Within HSE06@PBE, a slab model of the (100) surface of gallium oxide (~12 Å thick, outermost Ga replaced by Al) is found to have a CBM depth below vacuum of 3.75 eV.
Within DFT (LDA), a freestanding sheet of Bi$_4$AsTe$_4$Cl (C2/m) (1 monolayer) is found to have a CBM depth below vacuum of 4.84 eV.
a SnGeSi(100) slab (Ima2) (8.2 Å thick hydrogen-passivated film) was studied in DFT-r2SCAN, where its CBM depth below vacuum equals 3.49 eV.
A freestanding sheet of ordered GeTe$_{0.5}$Se$_{0.5}$ was studied in DFT-r2SCAN, where its CBM depth below vacuum equals 3.34 eV.
Within DFT-PBEsol, a Ti$_2$N$_2$O(010) slab (Cmc2$_1$) (12.0 Å slab) is found to have a CBM depth below vacuum of 2.64 eV.
Within DFT-PBE, a freestanding sheet of tin selenide is found to have a CBM depth below vacuum of 3.28 eV.
Within HSE06@PBE, a sheet of CdI2-type MgI2 (P-3m1) (3 layers) is found to have a CBM depth below vacuum of 2.41 eV.
Within PW91, an AlB$_2$N$_3$(100) slab (I$\bar{4}$m2) (5.4 Å slab) is found to have a CBM depth below vacuum of 3.62 eV.
The (10-11) surface of C (R-3) (4.0 Å film, hydrogen-capped) was studied in DFT-PBEsol, where its CBM depth below vacuum equals 1.09 eV.
Within DFT-PBEsol, an ordered InP$_{0.5}$Sb$_{0.5}$(11$\bar{2}$0) slab (P3m1) (6.6 Å slab) is found to have a CBM depth below vacuum of 4.40 eV.
a cadmium stannate(010) slab (Pbam) (10.0 Å slab) was studied in DFT-PBEsol, where its CBM depth below vacuum equals 5.27 eV.
A (110)-oriented surface of YScInN$_3$ (yttrium scandium indium nitride) (I4mm) (7.0 Å slab) was studied in DFT-PBE, where its CBM depth below vacuum equals 2.80 eV.